| compound | space group | system | method | result |
|---|---|---|---|---|
| Ag3VSe2S2 | Cmm2 | (010) surface, ending in half a plane of Ag over S | r2SCAN+rVV10 | outer atoms move out from slab middle (Ag) -3.87 Å |
| Pt3Sr2O8 | R-3m | (20-25) slab, Sr termination above 4 O | r2SCAN | outer atoms move out from slab middle (Sr) -0.24 Å |
| GaGd | Cmcm | (001) slab, GaGd termination above GaGd | r2SCAN | outer atoms move out from slab middle (Gd) -0.09 Å; outer atoms move out from slab middle (Ga) -0.03 Å |
| calcium iridate (CaIrO3) | P6_322 | (11-20) slab, O termination above 2 O | r2SCAN | outer atoms move out from slab middle (O) -0.15 Å |